| Formula | Symmetry | Method | Incompressibility [GPa] |
|---|---|---|---|
| PdNi3 | Cmmm, no. 65 | MACE-MPA-0 (machine-learned potential) | 197 |